- spinel CaY2S4: LAK (remark: doubtful: it includes the strain energy of another functional's geometry) formation energy -2.43 eV/atom
- Y3Sc2Al2N7 (space group R3m), -1% biaxial strain in the (0001) plane: DFT-PBE volume 11.8 Å³/atom
- ordered Hf0.5Zr0.5O2 (space group I4_1/a): PET-OMat-S (machine-learned potential) volume 11.4 Å³/atom
- NbGeCSi (space group P3m1), on the lattice of TiGeCSi: DFT-PBEsol mean distance to the nearest neighbour 2.071 Å, mean distance from the Nb site to its 3 nearest neighbours 2.100 Å